First-principles data

r2SCAN gives lanthanum gallogermanate (space group P321) a net spin moment of 0.00 Bohr magnetons per atom.
HSE06 predicts that Ac4Ga2AsN5 (space group C2/c) has a calculated smallest direct gap of 1.98 eV and a calculated E_gap with SO coupling of 1.60 eV.
r2SCAN+rVV10 gives LiHg32Be6MoSe40 (space group P-4) a V/N of 26.5 Å3/atom.
r2SCAN+rVV10 predicts that K2BaSiTe4 (space group I-42m) has a net spin moment of 0.00 Bohr magnetons per atom.
r2SCAN gives Ca2Cd15Al2Si6O32 (space group P-1) an elastic shear modulus of 29 GPa and a modulus of elasticity of 78 GPa.
r2SCAN+U gives CoFeSi2O6 (space group P2_1/c) a calculated smallest direct gap of 3.01 eV.
r2SCAN gives CaMgS2 (space group R-3m) an ε_elec from r2SCAN of 4.82.
r2SCAN+D4 gives a (10-10)-oriented SbTe2 surface (space group P-3m1) a surface energy γ of 0.20 J m⁻².
r2SCAN predicts that scheelite lutetium orthovanadate has an ε_elec from r2SCAN of 4.84.
r2SCAN+U predicts that MgFe5V6O24 (space group P1) has a V/N of 13.0 Å3/atom.
r2SCAN predicts that Sc3Zr6C8 (space group R-3) has a V/N of 14.0 Å3/atom.
r2SCAN+rVV10 gives a neutral Ag vacancy in Ag2SiAs2 (space group I-42d) (Ag-rich) a defect formation energy of 0.23 eV.